Computed values

- ordered Cd₀.₅Zn₀.₅PbAs₂ (I-4): r²SCAN+rVV10 phonon MFP at 50% of cumulative κL at 300 K from the Boltzmann transport equation with r2SCAN 232.8 nm, four-phonon scattering fraction for heat-carrying modes at 300 K from the Boltzmann transport equation with r2SCAN 25.2 %
- Ca3 Ga2 Ge2 O12 Si1 (I4₁/acd): r2SCAN meta-GGA phonon MFP at 50% of cumulative κL at 300 K from the Boltzmann transport equation with r2SCAN 85.4 nm, four-phonon scattering fraction for heat-carrying modes at 300 K from the Boltzmann transport equation with r2SCAN 3.9 %
- O6 Pr3 Tl1 (Cmc2₁): r2SCAN meta-GGA phonon MFP at 50% of cumulative κL at 300 K from the Boltzmann transport equation with r2SCAN 56.2 nm, Tr(κL)/3 of the isotopically pure material at 300 K (BTE, r2SCAN functional) 3.48 W/(m·K), four-phonon scattering fraction for heat-carrying modes at 300 K from the Boltzmann transport equation with r2SCAN 8.8 %
- Se1 Si1 Y2 (I4₁/amd): r2SCAN meta-GGA phonon MFP at 50% of cumulative κL at 300 K from the Boltzmann transport equation with r2SCAN 63.4 nm, four-phonon scattering fraction for heat-carrying modes at 300 K from the Boltzmann transport equation with r2SCAN 10.6 %
- Hf1 P2 Sr1 (R-3m): r2SCAN meta-GGA phonon MFP at 50% of cumulative κL at 300 K from the Boltzmann transport equation with r2SCAN 27.3 nm, four-phonon scattering fraction for heat-carrying modes at 300 K from the Boltzmann transport equation with r2SCAN 8.0 %, r2SCAN isotope effect P = (κ_pure − κ_nat)/κ_nat on the lattice thermal conductivity at 300 K 1.51 %
- S2 Sc1 Tl1 (P6₃/mmc): r²SCAN+rVV10 phonon MFP at 50% of cumulative κL at 300 K from the Boltzmann transport equation with r2SCAN 6.5 nm, Tr(κL)/3 of the isotopically pure material at 300 K (BTE, r2SCAN functional) 3.03 W/(m·K), four-phonon scattering fraction for heat-carrying modes at 300 K from the Boltzmann transport equation with r2SCAN 24.2 %
- ordered Ti₂Ga₀.₅Al₀.₅N (P-6m2): r2SCAN meta-GGA phonon MFP at 50% of cumulative κL at 300 K from the Boltzmann transport equation with r2SCAN 34.0 nm, four-phonon scattering fraction for heat-carrying modes at 300 K from the Boltzmann transport equation with r2SCAN 5.1 %
- Ba2 O10 W3 (C2/m): r²SCAN+rVV10 phonon MFP at 50% of cumulative κL at 300 K from the Boltzmann transport equation with r2SCAN 31.7 nm, four-phonon scattering fraction for heat-carrying modes at 300 K from the Boltzmann transport equation with r2SCAN 7.8 %
- ordered BiSbTe₁.₅Se₁.₅ (R3m): r²SCAN+rVV10 phonon MFP at 50% of cumulative κL at 300 K from the Boltzmann transport equation with r2SCAN 26.2 nm, Tr(κL)/3 of the isotopically pure material at 300 K (BTE, r2SCAN functional) 1.45 W/(m·K), four-phonon scattering fraction for heat-carrying modes at 300 K from the Boltzmann transport equation with r2SCAN 6.6 %
- Ba1 Fe2 O1 S2 (Pmmn): r2SCAN meta-GGA phonon MFP at 50% of cumulative κL at 300 K from the Boltzmann transport equation with r2SCAN 47.1 nm, four-phonon scattering fraction for heat-carrying modes at 300 K from the Boltzmann transport equation with r2SCAN 6.8 %
- Bi2 Si1 Zn1 (I-42d): r²SCAN+rVV10 phonon MFP at 50% of cumulative κL at 300 K from the Boltzmann transport equation with r2SCAN 202.2 nm, four-phonon scattering fraction for heat-carrying modes at 300 K from the Boltzmann transport equation with r2SCAN 30.4 %
- C1 Tb2 Te1 (P6₃/mmc): r2SCAN meta-GGA phonon MFP at 50% of cumulative κL at 300 K from the Boltzmann transport equation with r2SCAN 14.7 nm, four-phonon scattering fraction for heat-carrying modes at 300 K from the Boltzmann transport equation with r2SCAN 12.5 %
- CuMn2(PO4)3 (P-1): r2SCAN meta-GGA phonon MFP at 50% of cumulative κL at 300 K from the Boltzmann transport equation with r2SCAN 1.3 nm, four-phonon scattering fraction for heat-carrying modes at 300 K from the Boltzmann transport equation with r2SCAN 17.6 %
- Ga1 Hg1 Sb1 Te1 (R3m): r²SCAN+rVV10 phonon MFP at 50% of cumulative κL at 300 K from the Boltzmann transport equation with r2SCAN 13.7 nm, four-phonon scattering fraction for heat-carrying modes at 300 K from the Boltzmann transport equation with r2SCAN 30.8 %
- C3 F2 Nd6 (C2/m): r2SCAN meta-GGA phonon MFP at 50% of cumulative κL at 300 K from the Boltzmann transport equation with r2SCAN 11.2 nm, four-phonon scattering fraction for heat-carrying modes at 300 K from the Boltzmann transport equation with r2SCAN 15.7 %
- Cu1 P1 S1 (Pnma): r2SCAN meta-GGA phonon MFP at 50% of cumulative κL at 300 K from the Boltzmann transport equation with r2SCAN 155.0 nm, four-phonon scattering fraction for heat-carrying modes at 300 K from the Boltzmann transport equation with r2SCAN 8.7 %
- Ge2 Te3 (P-31m): r²SCAN+rVV10 phonon MFP at 50% of cumulative κL at 300 K from the Boltzmann transport equation with r2SCAN 30.9 nm, four-phonon scattering fraction for heat-carrying modes at 300 K from the Boltzmann transport equation with r2SCAN 6.0 %
- In2 Se1 Sn1 (I-42d): r²SCAN+rVV10 phonon MFP at 50% of cumulative κL at 300 K from the Boltzmann transport equation with r2SCAN 98.1 nm, four-phonon scattering fraction for heat-carrying modes at 300 K from the Boltzmann transport equation with r2SCAN 20.3 %
- Cd1 Cu2 Se2 Sn1 Te2 (Fmm2): r²SCAN+rVV10 phonon MFP at 50% of cumulative κL at 300 K from the Boltzmann transport equation with r2SCAN 105.5 nm, four-phonon scattering fraction for heat-carrying modes at 300 K from the Boltzmann transport equation with r2SCAN 18.3 %
- Er1 Ge1 H1 (Cmcm): r²SCAN+rVV10 phonon MFP at 50% of cumulative κL at 300 K from the Boltzmann transport equation with r2SCAN 27.6 nm, four-phonon scattering fraction for heat-carrying modes at 300 K from the Boltzmann transport equation with r2SCAN 5.6 %
- Ag2BeSnTe4 (I-42m): r2SCAN meta-GGA phonon MFP at 50% of cumulative κL at 300 K from the Boltzmann transport equation with r2SCAN 63.8 nm, four-phonon scattering fraction for heat-carrying modes at 300 K from the Boltzmann transport equation with r2SCAN 22.7 %
- In1 S3 Sc1 (Cmc2₁): r²SCAN+rVV10 phonon MFP at 50% of cumulative κL at 300 K from the Boltzmann transport equation with r2SCAN 56.5 nm, four-phonon scattering fraction for heat-carrying modes at 300 K from the Boltzmann transport equation with r2SCAN 12.4 %
- Ce1 Hf7 O16 (P-1): r2SCAN meta-GGA phonon MFP at 50% of cumulative κL at 300 K from the Boltzmann transport equation with r2SCAN 32.1 nm, four-phonon scattering fraction for heat-carrying modes at 300 K from the Boltzmann transport equation with r2SCAN 6.4 %
- Cr1 Te4 Ti1 V1 (Cm): r2SCAN meta-GGA phonon MFP at 50% of cumulative κL at 300 K from the Boltzmann transport equation with r2SCAN 18.3 nm, four-phonon scattering fraction for heat-carrying modes at 300 K from the Boltzmann transport equation with r2SCAN 7.7 %
- B1 Cu2 S3 (Cmc2₁): r2SCAN meta-GGA phonon MFP at 50% of cumulative κL at 300 K from the Boltzmann transport equation with r2SCAN 96.0 nm, four-phonon scattering fraction for heat-carrying modes at 300 K from the Boltzmann transport equation with r2SCAN 9.8 %
- Gd1 La2 O3 (P-3m1): r2SCAN meta-GGA phonon MFP at 50% of cumulative κL at 300 K from the Boltzmann transport equation with r2SCAN 88.2 nm, four-phonon scattering fraction for heat-carrying modes at 300 K from the Boltzmann transport equation with r2SCAN 30.8 %, fraction of bulk lattice thermal conductivity retained at a grain size of 50 nm at 300 K (r2SCAN) 39.4 %
- Ag6 O8 S1 Si1 (I4₁/amd): r2SCAN meta-GGA phonon MFP at 50% of cumulative κL at 300 K from the Boltzmann transport equation with r2SCAN 10.6 nm, four-phonon scattering fraction for heat-carrying modes at 300 K from the Boltzmann transport equation with r2SCAN 16.4 %
- Al12 Ba1 O19 (P6₃mc): r2SCAN meta-GGA phonon MFP at 50% of cumulative κL at 300 K from the Boltzmann transport equation with r2SCAN 42.9 nm, four-phonon scattering fraction for heat-carrying modes at 300 K from the Boltzmann transport equation with r2SCAN 2.6 %
- O4 Pt1 V1 (I4₁md): r2SCAN meta-GGA phonon MFP at 50% of cumulative κL at 300 K from the Boltzmann transport equation with r2SCAN 82.2 nm, four-phonon scattering fraction for heat-carrying modes at 300 K from the Boltzmann transport equation with r2SCAN 4.4 %
- Ag1 Cu1 Ge1 Te4 Zn1 (I-4): r2SCAN meta-GGA phonon MFP at 50% of cumulative κL at 300 K from the Boltzmann transport equation with r2SCAN 88.9 nm, four-phonon scattering fraction for heat-carrying modes at 300 K from the Boltzmann transport equation with r2SCAN 17.2 %
- Mg1 Mn2 Sb2 (P-3m1): r2SCAN meta-GGA phonon MFP at 50% of cumulative κL at 300 K from the Boltzmann transport equation with r2SCAN 11.2 nm, four-phonon scattering fraction for heat-carrying modes at 300 K from the Boltzmann transport equation with r2SCAN 11.5 %
- Al2 C1 N2 Ti5 (R-3m): r2SCAN meta-GGA phonon MFP at 50% of cumulative κL at 300 K from the Boltzmann transport equation with r2SCAN 43.6 nm, four-phonon scattering fraction for heat-carrying modes at 300 K from the Boltzmann transport equation with r2SCAN 9.6 %